Computed values

| formula | space group | system | method | remark | result |
|---|---|---|---|---|---|
| ScPdSn | P-62c, hexagonal | r2SCAN structure | r2SCAN + spin-orbit coupling | - | ρ₀λ product along a (constant mean free path approximation) 74.2 ×10⁻¹⁶ Ω m²; ρ₀λ product along c (constant mean free path approximation) 22.9 ×10⁻¹⁶ Ω m²; resistivity-mean free path product ρλ in the constant-λ approximation (from the orientationally averaged conductivity) 42.5 ×10⁻¹⁶ Ω m² |
| D022-TiGa3 | I4/mmm, tetragonal | - | PBEsol | not checked against measurements | ρ₀λ product along a (constant mean free path approximation) 13.8 ×10⁻¹⁶ Ω m²; ρ₀λ product along c (constant mean free path approximation) 15.2 ×10⁻¹⁶ Ω m²; directionally averaged resistivity–mean free path product, constant-λ approximation 14.3 ×10⁻¹⁶ Ω m² |
| SrGaSn | P63/mmc, hexagonal | r2SCAN structure | HSE06 | - | ρ₀λ product along a (constant mean free path approximation) 103 ×10⁻¹⁶ Ω m²; ρ₀λ product along c (constant mean free path approximation) 50.2 ×10⁻¹⁶ Ω m²; resistivity-mean free path product ρλ in the constant-λ approximation (from the orientationally averaged conductivity) 76.1 ×10⁻¹⁶ Ω m² |
| ZrCo6Ge6 | P6/mmm | r2SCAN structure | PBEsol | - | ρ₀λ product along a (constant mean free path approximation) 33.1 ×10⁻¹⁶ Ω m²; ρ₀λ product along c (constant mean free path approximation) 7.68 ×10⁻¹⁶ Ω m²; resistivity-mean free path product ρλ in the constant-λ approximation (from the orientationally averaged conductivity) 15.7 ×10⁻¹⁶ Ω m² |
| Li2AgGe | R-3m, rhombohedral | r2SCAN structure | PBEsol | - | ρ₀λ product along a (constant mean free path approximation) 17.0 ×10⁻¹⁶ Ω m²; ρ₀λ product along c (constant mean free path approximation) 66.2 ×10⁻¹⁶ Ω m²; resistivity-mean free path product ρλ in the constant-λ approximation (from the orientationally averaged conductivity) 22.6 ×10⁻¹⁶ Ω m² |
| KCu2Se2 | I4/mmm, tetragonal | r2SCAN structure | r2SCAN + spin-orbit coupling | - | ρ₀λ product along a (constant mean free path approximation) 17.7 ×10⁻¹⁶ Ω m²; ρ₀λ product along c (constant mean free path approximation) 116 ×10⁻¹⁶ Ω m²; resistivity-mean free path product ρλ in the constant-λ approximation (from the orientationally averaged conductivity) 24.7 ×10⁻¹⁶ Ω m² |
| 1T-hafnium ditelluride | - | r2SCAN structure | r2SCAN + spin-orbit coupling | without dispersion, so weakly bound layers or chains may lie too far apart; it has a gap, or nearly one, in some functional, so may be no metal; the lattice has imaginary phonons at 295 K in one or more functionals | ρ₀λ product along a (constant mean free path approximation) 87.7 ×10⁻¹⁶ Ω m²; ρ₀λ product along c (constant mean free path approximation) 455 ×10⁻¹⁶ Ω m²; resistivity-mean free path product ρλ in the constant-λ approximation (from the orientationally averaged conductivity) 120 ×10⁻¹⁶ Ω m² |
| CaZnSn | P63/mmc, hexagonal | r2SCAN structure | r2SCAN | - | ρ₀λ product along a (constant mean free path approximation) 94.3 ×10⁻¹⁶ Ω m²; ρ₀λ product along c (constant mean free path approximation) 315 ×10⁻¹⁶ Ω m²; resistivity-mean free path product ρλ in the constant-λ approximation (from the orientationally averaged conductivity) 123 ×10⁻¹⁶ Ω m² |